DFT results

Formula & Space group & Theory & Result \\
\hline
Al5AuV6 & Immm & DFT (r2SCAN) & max. atomic-sphere spin moment ms 1.80 Bohr magnetons \\
ZrGaGe & Cmcm & DFT (r2SCAN) & mean interband ε″ (800–2500 nm) 24 \\